Simulation summary

Calculations on SiClI3 on Ni/Si-terminated NiSi(111) with detailed balance with unit sticking on rev-vdW-DF2 (remark: this method missed its lab check on binding energies) yield a log₁₀ of the desorption rate coefficient in s⁻¹ at 200 °C of 9.9, a log₁₀ of the desorption rate coefficient in s⁻¹ at 300 °C of 11.1 and a log₁₀ of the desorption rate coefficient in s⁻¹ at 400 °C of 12.0.

With detailed balance with unit sticking on optB88-vdW//rev-vdW-DF2, we obtain for SiH2Cl2 adsorbed on Si-terminated Mo3Si(110) (remark: the same calculation in rev-vdW-DF2 missed its lab check on binding energies; some starts fell apart, so it may be short-lived) a log₁₀ of the desorption rate coefficient in s⁻¹ at 200 °C of 2.1, a log₁₀ of the desorption rate coefficient in s⁻¹ at 300 °C of 4.7 and a log₁₀ of the desorption rate coefficient in s⁻¹ at 400 °C of 6.5.

With detailed balance with unit sticking on optB88-vdW//rev-vdW-DF2, we obtain for NO/Ru(10-11) (remark: the same calculation in rev-vdW-DF2 missed its lab check on binding energies) a log₁₀ of the desorption rate coefficient in s⁻¹ at 200 °C of -14.1, a log₁₀ of the desorption rate coefficient in s⁻¹ at 300 °C of -8.7 and a log₁₀ of the desorption rate coefficient in s⁻¹ at 400 °C of -4.8.

Calculations on CH3CH2CH2N(CH3)CH3 adsorbed on θ-CuAl2(001) with Al termination with detailed balance with unit sticking on r2SCAN+rVV10//rev-vdW-DF2 (remark: the same calculation in rev-vdW-DF2 missed its lab check on binding energies) yield a log₁₀ of the desorption rate coefficient in s⁻¹ at 200 °C of 6.8, a log₁₀ of the desorption rate coefficient in s⁻¹ at 300 °C of 8.7 and a log₁₀ of the desorption rate coefficient in s⁻¹ at 400 °C of 9.9.

With detailed balance with unit sticking on rev-vdW-DF2, we obtain for cyclopentadiene adsorbed on Mo(111) (remark: this method missed its lab check on binding energies) a log₁₀ of the desorption rate coefficient in s⁻¹ at 200 °C of -6.6, a log₁₀ of the desorption rate coefficient in s⁻¹ at 300 °C of -2.4 and a log₁₀ of the desorption rate coefficient in s⁻¹ at 400 °C of 0.6.

With detailed balance with unit sticking on rev-vdW-DF2, we obtain for CH3CH(CH3)OH adsorbed on Si/Ti-terminated C54-TiSi2(131) (axes a < b < c) (remark: this method missed its lab check on binding energies) a log₁₀ of the desorption rate coefficient in s⁻¹ at 200 °C of 1.4, a log₁₀ of the desorption rate coefficient in s⁻¹ at 300 °C of 4.0 and a log₁₀ of the desorption rate coefficient in s⁻¹ at 400 °C of 5.7.

With detailed balance with unit sticking on rev-vdW-DF2, we obtain for CH3OH on Co/Si-terminated CoSi(100) (remark: this method missed its lab check on binding energies) a log₁₀ of the desorption rate coefficient in s⁻¹ at 200 °C of 8.2, a log₁₀ of the desorption rate coefficient in s⁻¹ at 300 °C of 9.5 and a log₁₀ of the desorption rate coefficient in s⁻¹ at 400 °C of 10.4.

Calculations on AlH2(CH3) on Al/Co-terminated CoAl(110) with detailed balance with unit sticking on RPBE//rev-vdW-DF2 (remark: the same calculation in rev-vdW-DF2 missed its lab check on binding energies) yield a log₁₀ of the desorption rate coefficient in s⁻¹ at 200 °C of -16.1, a log₁₀ of the desorption rate coefficient in s⁻¹ at 300 °C of -10.5 and a log₁₀ of the desorption rate coefficient in s⁻¹ at 400 °C of -6.6.

With detailed balance with unit sticking on optB88-vdW//rev-vdW-DF2, we obtain for SiF4 adsorbed on the Si-terminated (10-11) surface of hexagonal MoSi2 (remark: the same calculation in rev-vdW-DF2 missed its lab check on binding energies) a log₁₀ of the desorption rate coefficient in s⁻¹ at 200 °C of 12.2, a log₁₀ of the desorption rate coefficient in s⁻¹ at 300 °C of 12.5 and a log₁₀ of the desorption rate coefficient in s⁻¹ at 400 °C of 12.7.

With detailed balance with unit sticking on RPBE//rev-vdW-DF2, we obtain for F atom adsorbed on the Ir(111) surface (remark: the same calculation in rev-vdW-DF2 missed its lab check on binding energies) a log₁₀ of the desorption rate coefficient in s⁻¹ at 200 °C of -19.1, a log₁₀ of the desorption rate coefficient in s⁻¹ at 300 °C of -13.3 and a log₁₀ of the desorption rate coefficient in s⁻¹ at 400 °C of -9.2.

With detailed balance with unit sticking on r2SCAN+rVV10//rev-vdW-DF2, we obtain for Al(CH3)2F adsorbed on Al-terminated Al3Ta(110) (remark: the same calculation in rev-vdW-DF2 missed its lab check on binding energies) a log₁₀ of the desorption rate coefficient in s⁻¹ at 200 °C of -0.4, a log₁₀ of the desorption rate coefficient in s⁻¹ at 300 °C of 2.8 and a log₁₀ of the desorption rate coefficient in s⁻¹ at 400 °C of 5.1.

Calculations on AlHCl2 on Al-terminated gamma-TiAl(110) with detailed balance with unit sticking on r2SCAN+rVV10//rev-vdW-DF2 (remark: the same calculation in rev-vdW-DF2 missed its lab check on binding energies; the slab's lower magnetic state isn't used) yield a log₁₀ of the desorption rate coefficient in s⁻¹ at 200 °C of -5.2, a log₁₀ of the desorption rate coefficient in s⁻¹ at 300 °C of -1.4 and a log₁₀ of the desorption rate coefficient in s⁻¹ at 400 °C of 1.3.

Calculations on Rh(CH2CHCH2)3 adsorbed on Rh(211) with detailed balance with unit sticking on RPBE//rev-vdW-DF2 (remark: the same calculation in rev-vdW-DF2 missed its lab check on binding energies; some starts fell apart, so it may be short-lived) yield a log₁₀ of the desorption rate coefficient in s⁻¹ at 200 °C of -0.7, a log₁₀ of the desorption rate coefficient in s⁻¹ at 300 °C of 2.6 and a log₁₀ of the desorption rate coefficient in s⁻¹ at 400 °C of 4.8.

With detailed balance with unit sticking on rev-vdW-DF2, we obtain for TiCpCl3 adsorbed on N/Ti-terminated TiN(100) (remark: this method missed its lab check on binding energies) a log₁₀ of the desorption rate coefficient in s⁻¹ at 200 °C of -2.6, a log₁₀ of the desorption rate coefficient in s⁻¹ at 300 °C of 0.8 and a log₁₀ of the desorption rate coefficient in s⁻¹ at 400 °C of 3.1.

Calculations on Al(Me-amd)Cl2 surface species on Al/Sc-terminated Al3Sc(111) (Me-amd: N,N'-dimethylacetamidinate) with detailed balance with unit sticking on rev-vdW-DF2 (remark: this method missed its lab check on binding energies; a pose with a barely broken bond is lower; some starts fell apart, so it may be short-lived) yield a log₁₀ of the desorption rate coefficient in s⁻¹ at 200 °C of 4.2, a log₁₀ of the desorption rate coefficient in s⁻¹ at 300 °C of 6.8 and a log₁₀ of the desorption rate coefficient in s⁻¹ at 400 °C of 8.6.

Calculations on SiBr3N(CH3)2 adsorbed on Si-terminated TiSi(210) (axes b < c < a) with detailed balance with unit sticking on r2SCAN+rVV10//rev-vdW-DF2 (remark: the same calculation in rev-vdW-DF2 missed its lab check on binding energies) yield a log₁₀ of the desorption rate coefficient in s⁻¹ at 200 °C of 7.4, a log₁₀ of the desorption rate coefficient in s⁻¹ at 300 °C of 9.2 and a log₁₀ of the desorption rate coefficient in s⁻¹ at 400 °C of 10.4.